LDA predicts that Fe₃Ni₅ (P4/mmm, tetragonal) (at a pressure of 3 GPa) has a D(E) averaged from about 0.2 eV below to about 0.2 eV above E_F of 0.831 states/eV per atom, a spin polarization near the Fermi level of -46.09 % and a maximum atom-resolved spin moment of 2.512 μB. PBEsol+SOC predicts that CoPd₂ (Immm, orthorhombic) has a D(E) averaged from about 0.2 eV below to about 0.2 eV above E_F of 0.976 states/eV per atom, a maximum atom-resolved spin moment of 2.009 μB and a maximum absolute site-resolved orbital moment m_orb of 0.097 μB. PBEsol predicts that Sr₂Au₆Ge (Fm3̄m, cubic) (fixed Sr₂Au₆Sn cell) has a D(E) averaged from about 0.2 eV below to about 0.2 eV above E_F of 0.327 states/eV per atom. LDA gives IrAl₂ (Fm3̄m, cubic) (+2% [111] uniaxial strain) a D(E) averaged from about 0.2 eV below to about 0.2 eV above E_F of 0.408 states/eV per atom, an average Fermi velocity of 8.573 10⁵ m/s, a strain energy E_s of 2.732 meV atom⁻¹ and an axial stress under uniaxial loading (tensile positive) of 2.723 GPa. LDA gives C11b Ti₂Pd (+0.5% [001] uniaxial strain) a D(E) averaged from about 0.2 eV below to about 0.2 eV above E_F of 0.666 states/eV per atom and an average Fermi velocity of 3.996 10⁵ m/s. r2SCAN+D3(BJ) gives Bi2Te3-type In₂Te₃ (R3̄m, rhombohedral) (shear strain of +4.5% between the [11̄00] and [112̄0] directions) a D(E) averaged from about 0.2 eV below to about 0.2 eV above E_F of 0.241 states/eV per atom, a strain energy E_s of 4.696 meV atom⁻¹ and a tangential stress of 1.090 GPa. LDA predicts that LaBi (P4/mmm, tetragonal) (at a pressure of 6 GPa) has a D(E) averaged from about 0.2 eV below to about 0.2 eV above E_F of 0.482 states/eV per atom. SOGGA11 predicts that In₃Te₄ (R3̄m, rhombohedral) (+1.6% [11̄00] uniaxial strain) has a D(E) averaged from about 0.2 eV below to about 0.2 eV above E_F of 0.198 states/eV per atom. PBEsol gives Hf₅Ta (P6̄2m, hexagonal) a D(E) averaged from about 0.2 eV below to about 0.2 eV above E_F of 1.248 states/eV per atom. r2SCAN+SOC gives Ag₇Pb₃ (C2/m, monoclinic) (at a pressure of 7.5 GPa) a D(E) averaged from about 0.2 eV below to about 0.2 eV above E_F of 0.285 states/eV per atom. LDA predicts that body-centered cubic W has a D(E) averaged from about 0.2 eV below to about 0.2 eV above E_F of 0.484 states/eV per atom and an average Fermi velocity of 7.992 10⁵ m/s. PBEsol predicts that Co7Ag (P-6m2) has a D(E) averaged from about 0.2 eV below to about 0.2 eV above E_F of 0.744 states/eV per atom, a spin polarization near the Fermi level of -58.40 % and a maximum atom-resolved spin moment of 1.636 μB. LDA gives Mg₂Sc₆O (Fm3̄m, cubic) (at a pressure of 4.5 GPa) a D(E) averaged from about 0.2 eV below to about 0.2 eV above E_F of 1.021 states/eV per atom. HSE06 gives BaCu₂SnGe (I4mm, tetragonal) (+2.4% biaxial strain in (001), no Poisson relaxation) a D(E) averaged from about 0.2 eV below to about 0.2 eV above E_F of 0.349 states/eV per atom, a strain energy E_s of 10.84 meV atom⁻¹ and an avg. in-plane stress (+ = tension) of 3.063 GPa. LDA predicts that Co2AgAl3 (P3m1) (on the lattice of Co2CuAl3) has a D(E) averaged from about 0.2 eV below to about 0.2 eV above E_F of 0.682 states/eV per atom, a spin polarization near the Fermi level of -39.70 %, a maximum atom-resolved spin moment of 1.624 μB, a MCA energy (positive for easy-axis anisotropy) of 0.045 meV atom⁻¹, a MCA energy density (+ easy axis, − easy plane) of 0.552 MJ/m³ and an orbital magnetic moment μ_L of the most magnetic species of 0.091 μB. r²SCAN gives MnFe₂PdNi₂ (Pmmm, orthorhombic) (remark: not the ground state) a D(E) averaged from about 0.2 eV below to about 0.2 eV above E_F of 0.588 states/eV per atom, a spin polarization near the Fermi level of -54.66 % and a maximum atom-resolved spin moment of 3.509 μB.